Calculations on KSbSeS (space group P21/m) with vdW-DF3-opt2 yield a net spin moment of 0.00 μ_B/atom. Calculations on ZrIn$_{2}$SrN$_{4}$ (space group R$\bar{3}$m, No. 166) with DFT-r2SCAN yield a net spin moment of 0.00 μ_B/atom.